Calculated properties

Fe₂SbAsS₂ in Pc, (010) slab, thickness t = 5.8 Å by DFT-LDA (remark: doubtful: it includes the strain energy of another functional's geometry) => E_surf 1.3 J/m^2
YScInN₃ in P3m1 by r²SCAN => arithmetic mean of the Voigt and Reuss shear moduli 109.5 GPa, E_Hill 274.8 GPa, elastic constant C11 360.2 GPa, elastic constant C12 111.8 GPa, elastic constant C13 93.41 GPa
MgCdGa4O8 in F-43m by SevenNet-l3i5 (machine-learned potential) => heat of formation -1.9 eV per atom
Zn3S2Se in Imm2 by Stillinger-Weber (force field) => atomic volume 21 Å³ per atom
Zn₃GeO₄ in R3m, (112̄0) slab, thickness t = 8.5 Å by r²SCAN => computed minimum direct energy gap 1.436 eV
CaHfO₂F₂ in R3m, (112̄0) slab, thickness t = 5.6 Å by HSE06@PBE => CBM depth below vacuum 2.4 eV
In₂PSb in P3m1 by GGA-PBEsol => unit cell dimension a 4.367 Å, unit-cell edge length c 7.219 Å
NbWMoS₆ in Cm by PBE+D3(BJ) => average spacing between neighboring layers 5.869 Å
LiRuGa₂, film with its surfaces parallel to the (110) planes, approximately 11 Å thick, with Si on the outermost Ga sites by GGA-PBEsol => workfunction 4.2 eV
K₄ZnCSe in R3m, (112̄0) slab, thickness t = 13.8 Å by GGA-PBE => computed band gap Eg 0.0 eV
ZrPtSe₂Te₂ in Pm by PBE+D3(BJ) => heat of formation -0.7 eV per atom
TiVGeSi₃ in C2 by PBE+rVV10L (remark: doubtful: it includes the strain energy of another functional's geometry) => heat of formation -0.5 eV per atom